Ba2RhSn in R3m | r2SCAN+rVV10 | states at Fermi level with spin-orbit coupling 0.95 per eV per atom
WC-type NbN, dilute limit of P doping | r²SCAN (remark: it replaces N; with a chemical potential of -2.17 eV for the replaced atom) | heat of solution from its element 0.80 eV